Simulation summary

With r²SCAN, we obtain for a (100) slab of CASN (space group P2$_1$, monoclinic) (AlN termination above Ca) an empty surface states below conduction bottom of 0.94 eV and a tensile surface stress averaged over directions of 1.9 N/m.
With r²SCAN, we obtain for a (114) slab of Al$_3$CuP$_2$Se$_2$ (space group P-4m2, tetragonal) (Al3CuP2Se2 termination above Al3CuP2Se2) an empty surface states below conduction bottom of 0.42 eV and a tensile surface stress averaged over directions of 0.6 N/m.
Calculations on the (001) surface of Ca3AsN (space group Pnma) (ending in 2 Ca over Ca) with r²SCAN yield an empty surface states below conduction bottom of 0.56 eV and a tensile surface stress averaged over directions of 0.7 N/m.
Calculations on a (010) slab of GdFeO3-type RhBiO$_3$ (a half layer of BiO termination above O) with r²SCAN yield an empty surface states below conduction bottom of 0.54 eV and a tensile surface stress averaged over directions of 1.9 N/m.
With r²SCAN, we obtain for a (111) slab of Cu$_2$La$_2$O$_5$ (space group Pbam, orthorhombic) (O (out of LaCuO) termination above La, Cu, O, O, LaCu (out of LaCuO) and O) an empty surface states below conduction bottom of 0.20 eV and a tensile surface stress averaged over directions of 1.2 N/m.
Calculations on a (10-11) slab of Fe$_4$BaO$_7$ (space group P6$_3$/m, hexagonal) (O termination above O and Fe) with r2SCAN+U yield an empty surface states below conduction bottom of 0.54 eV and a tensile surface stress averaged over directions of 0.5 N/m.
With r²SCAN, we obtain for a (010) slab of Y$_2$SiO$_4$S (space group Pbcm, orthorhombic) (Y termination above 2 O) an empty surface states below conduction bottom of 0.59 eV and a tensile surface stress averaged over directions of -2.6 N/m.
Calculations on a (100) slab of AlIn$_2$P$_3$ (space group I-4m2, tetragonal) (AlIn2P3 termination above AlIn2P3) with r²SCAN yield an empty surface states below conduction bottom of 0.34 eV and a tensile surface stress averaged over directions of 0.5 N/m.
With r²SCAN, we obtain for a (001) slab of La$_2$Te$_4$O$_{11}$ (space group C2/c, monoclinic) (a half layer of O termination above Te) an empty surface states below conduction bottom of 0.45 eV and a tensile surface stress averaged over directions of 0.1 N/m.
With r2SCAN+U, we obtain for a (001) slab of nickel selenate (space group Cmcm, orthorhombic) (a half layer of Ni termination above O) an empty surface states below conduction bottom of 0.44 eV and a tensile surface stress averaged over directions of 0.0 N/m.
Calculations on the (114) surface of Be4Te3Se (space group P-4m2) (ending in Be4Te3Se over Be4Te3Se) with r²SCAN yield an empty surface states below conduction bottom of 0.27 eV and a tensile surface stress averaged over directions of 0.5 N/m.
Calculations on the (101) surface of La2Mn2O3Se2 (space group I4/mmm) (ending in half a plane of MnO over La) with r²SCAN yield an empty surface states below conduction bottom of 0.15 eV and a tensile surface stress averaged over directions of 1.2 N/m.